DFT results

Calculations on the point defect Mg_{Ga} in ordered In0.5Ga1.5O3 (space group P-1, no. 2) (site 2i at 0.42 0.69 0.82) with DFT-HSE06 yield an E(1+/0) - E_VBM of 0.60 eV, an E_CBM - E(1+/0) of 3.16 eV, an E(0/1−) - E_VBM of 0.84 eV and an E_CBM - E(0/1−) of 2.92 eV.
Calculations on the point defect F_{O} in AuSeO3 (space group P-1, no. 2) (site 2i at 0.39 0.06 0.82) with r2SCAN+rVV10 with HSE06 band edges yield an E(1+/0) - E_VBM of 1.17 eV, an E_CBM - E(1+/0) of 1.11 eV, an E(0/1−) - E_VBM of 1.58 eV and an E_CBM - E(0/1−) of 0.70 eV.
With r2SCAN with HSE06 band edges, we obtain for the point defect Zr_{Y} in K-phase YSiO2N (space group C2/c, no. 15) (site 4e at 0 0.01 0.25) (remark: By its imaginary polar vibration the perfect crystal would distort at 0 K, and these numbers are for the undistorted form) an unpaired-spin count for q = +1 of 0.00, an unpaired-spin count for q = 0 of 1, an unpaired-spin count for q = -1 of 0.00 and an unpaired-spin count for q = -3 of 0.00.
Calculations on Ir3Ge7 (211) (space group Im-3m, no. 229) (half a layer of Ge termination above 2 Ge) with DFT-r2SCAN yield a work function of 4.71 eV.